DFT results

formula; symmetry; functional; remark; result
hexagonal YPt₂In; P6₃/mmc; r²SCAN; -; magnetic moment 0.00 μB per atom
orthorhombic Au₂O(SO₄); Cmme; r²SCAN+rVV10; -; "mass per unit volume 7.43 g/cm³; energy relative to the most stable decomposition products 226 meV/atom; E_coh 3.64 eV per atom"
Tl2AlF5; P4/mbm; r²SCAN; -; calculated electronic band gap 4.30 eV
PaHfS4; C2/m; r²SCAN+rVV10; the magnetic order is undecided; "site magnetic moment (max.) 0.68 μB; magnetisation μ_0M 0.08 T; spin polarization ratio at the Fermi energy (absolute value) 86 %; E(lowest non-FM order) − E(FM) 3 meV per magnetic atom"